Calculated properties

solid Y2(C2H12B2N)6 (C2H12B2N has SMILES [BH3-][N+]([BH3-])(C)C), molecular crystal, space group Pna21, 4 formula units per primitive cell; rev-vdW-DF2; average Y-B bond distance: 2.725 Å; shortest non-bonded C...H distance between molecules: 2.66 Å; closest approach of hydrogen atoms in different molecules: 2.13 Å; shortest non-bonded B...H distance between molecules: 2.95 Å